{"formula": "CsH2I", "sg": "Pmmn", "case": "(010) surface, 11.1 Å film", "xc": "HSE06", "electron affinity [eV]": 0.89}
{"formula": "rhombohedral Ni2Se3", "sg": "R-3c", "case": "(10-11) face, 10.0 Å thick film", "xc": "HISS", "work function [eV]": 5.76}
{"formula": "trigonal TiNbCAs", "sg": "P-3m1", "case": "neutral niobium-on-arsenic antisite, 32-atom cell, chemical potentials of the pure elements", "xc": "BEEF-vdW", "remark": "doubtful: it includes the strain energy of another functional's geometry", "formation energy [eV]": 3.79}
{"formula": "trigonal IrPd2Te6", "sg": "P-31m", "case": "(10-10) face, 6.2 Å thick film", "xc": "HISS", "density of states within about 0.2 eV of the Fermi level [states/eV per atom]": 0.500}
{"formula": "tetragonal Nb2Cu", "sg": "I4/mcm", "case": "(101) face, 7.6 Å thick film", "xc": "HSE06", "density of states within about 0.2 eV of the Fermi level [states/eV per atom]": 0.913}
{"formula": "monoclinic TaNb3Ti2C6", "sg": "C2/m", "xc": "MACE-MPA-0 (machine-learned potential)", "bulk modulus [GPa]": 314}
{"formula": "Sc2ZrIn", "case": "(100)-oriented film, thickness ≈ 13 Å, indexed as {110} in the underlying tetragonal cell", "xc": "LDA", "work function [eV]": 3.75}
{"formula": "orthorhombic Ba3Sr2Ca", "sg": "Cmmm", "case": "(100) face, 9.9 Å thick film", "xc": "PBEsol", "remark": "doubtful", "density of states within about 0.2 eV of the Fermi level [states/eV per atom]": 1.399}
{"formula": "monoclinic La3Al4Ge2", "sg": "C2/m", "case": "tin atom occupying a germanium lattice site, 1/6 substitution", "xc": "PET-OMAD-S (machine-learned potential)", "substitution energy [eV]": 0.31}
{"formula": "monoclinic Ti5Nb5Mo2", "sg": "C2/m", "xc": "HSE06", "density of states within about 0.4 eV of the Fermi level [states/eV per atom]": 0.981}
{"formula": "tetragonal PtCu3", "sg": "I4/mmm", "case": "(100) face, 3.7 Å thick film", "xc": "GAM", "remark": "doubtful: it includes the strain energy of another functional's geometry", "surface energy [J/m2]": 1.54}
{"formula": "orthorhombic Mg4La2IrRh", "sg": "Amm2", "xc": "PBEsol", "formation energy [eV/atom]": -0.42}
{"formula": "tetragonal ScRuPtSn", "sg": "I-4m2", "case": "(100) face, 4.3 Å thick film", "xc": "HISS", "remark": "doubtful: it includes the strain energy of another functional's geometry", "surface energy [J/m2]": 1.68}
{"formula": "monoclinic Ta3Mo8", "sg": "C2/m", "case": "hafnium atom occupying a tantalum lattice site (site 2 of 2), 1/9 substitution", "xc": "r2SCAN", "lattice constant a [Å]": 13.19, "lattice constant b [Å]": 4.507, "lattice constant c [Å]": 6.966, "mean distance from the doped site to its 8 nearest neighbours [Å]": 2.812, "change in volume per atom [%]": 0.442}
{"formula": "rhombohedral Li2BaMg2Si2", "sg": "R-3m", "case": "(10-10) face, 5.2 Å thick film", "xc": "PBEsol", "calculated band gap [eV]": 0.00}
{"formula": "monoclinic ZrAsS", "sg": "C2/m", "case": "neutral interstitial nitrogen, 30-atom supercell", "xc": "PBEsol", "density of states within about 0.4 eV of the Fermi level [states/eV per atom]": 0.160}
{"formula": "tetragonal TiTaGe", "sg": "I4/mmm", "xc": "PBEsol+DMFT", "largest lasting moment of a d shell in the paramagnet [μB]": 0.110, "largest instantaneous moment of a d shell [μB]": 1.627, "mass enhancement of the quasiparticles": 1.113}
{"formula": "monoclinic ordered Mg0.5Zn1.5Rh", "sg": "P2_1/m", "case": "(010) face, 4.0 Å thick film", "xc": "PBEsol", "surface energy [J/m2]": 1.47}
{"formula": "hexagonal AuCoS2", "sg": "P6_3/mmc", "case": "rhodium atom occupying a cobalt lattice site, 1/8 substitution", "xc": "mBEEF", "calculated widest gap near the Fermi level [eV]": 0.758, "calculated gap between filled and empty levels [eV]": 0.758}
{"formula": "tetragonal Ca3ScAu4", "sg": "P4/mmm", "xc": "PBEsol", "density of states within about 0.4 eV of the Fermi level [states/eV per atom]": 0.631}
{"formula": "YIr4Ga6", "sg": "I-42m", "xc": "r2SCAN+SOC", "density of states within about 0.4 eV of the Fermi level [states/eV per atom]": 0.510}
{"formula": "orthorhombic W2VReS8", "sg": "Pmm2", "case": "neutral vanadium-on-tungsten antisite (site 1 of 2), 24-atom cell, chemical potentials of the pure elements", "xc": "SevenNet-l3i5+D3(BJ) (machine-learned potential)", "formation energy [eV]": -0.25}
{"formula": "triclinic Co2NiPd2Pt5Cu6", "sg": "P1", "xc": "PBEsol", "volume [Å³/atom]": 12.8}
{"formula": "Sc2TiMnSi2", "sg": "P-4m2", "case": "(001) surface, 14.1 Å film", "xc": "LDA", "density of states within about 0.2 eV of the Fermi level [states/eV per atom]": 0.876, "spin polarisation near the Fermi level [%]": -2.19, "largest spin moment on one atom [μB]": 2.051}